Computed values

- triclinic CuAgHPS4 (P1, #1): PET-OMat-S (machine-learned potential) E_f -0.21 eV/atom
- tetragonal CrAl4 (I4/m, #87): DFT (r2SCAN) (remark: doubtful: it relaxed to a cell whose proportions differ from the given one's by over 8%) net magnetic moment μ 0.52 μB per atom
- tetragonal Ag15In4Sb (P4/mmm, #123): DFT (PBEsol) electronic density of states near the Fermi level (within about 0.4 eV) 0.294 states/eV per atom
- SrAuAs (I41md), (110) surface, 12.4 Å film: DFT (r2SCAN) ⟨d_NN⟩ 2.753 Å, film thickness (nucleus to nucleus) 11.51 Å, shortest interatomic contact 2.452 Å
- rhombohedral RbCl (rubidium chloride) (R3m, #160), S incorporated on the Cl sublattice (S_Cl) (site 2 of 2), sublattice concentration 1/14: DFT (PBEsol) total spin magnetic moment of the cell 1 μ_B
- Ti2BiSb (P21): hybrid DFT (HSE06) cell volume per atom 20.2 Å3/atom
- triclinic Ca4MnCoTa2O12 (P-1, #2): EV93 computed E_gap 0.00 eV
- tetragonal Ni3Fe (P4/mmm, #123): hybrid DFT (HSE06) net magnetic moment μ 1.28 μB per atom; vs observed: Ni3Fe (Cu3Au type, Pm-3m): saturation moment per atom = 1.2 μB (0 K, ordered state)
- Hf2SSe3 (P3m1), Ta substituting for Hf (next to 3 S and 3 Se), 1 in 8: r²SCAN+D3(BJ) lattice constant a 3.687 Å, length of lattice vector c 12.23 Å, avg. dopant–NN distance (6 neighbors) 2.559 Å, per-atom volume change ΔV/V_0 -1.661 %
- β-tin tetraborate, Al incorporated on the B sublattice (Al_B) (site 1 of 2), sublattice concentration 1/16: DFT (r2SCAN) substitutional energy -0.90 eV
- Sc2Ni2Si (Immm): DFT (r2SCAN) E_f -0.73 eV/atom
- Cs3HSe2O8 phase III: mBJ computed largest E_g near the Fermi energy 6.767 eV, computed energy of the lowest unoccupied state relative to the highest occupied state 6.767 eV
- tetragonal La4Ag3Sn (I4/mmm, #139), Al incorporated on the Sn sublattice (Al_Sn), sublattice concentration 1/4: DFT (PBEsol) substitutional energy 1.07 eV
- PdNi3GeSi3 (R3), neutral Si vacancy, 32-atom cell: r²SCAN-L (remark: doubtful: the average over energy may be far from the value at the Fermi level itself, and can even change the other way) electronic density of states near the Fermi level (within about 0.4 eV) 0.392 states/eV per atom
- hexagonal lithium peroxide, Sc incorporated on the Li sublattice (Sc_Li) (site 1 of 2), sublattice concentration 1/16: DFT (PBEsol) substitutional energy -3.44 eV
- tetragonal SnGe2(001) slab (I4_1/amd, #141), H-passivated thin film, t = 4.5 Å: DFT (r2SCAN) slab thickness between the outermost non-H nuclei 3.011 Å, shortest distance between non-H atoms 2.595 Å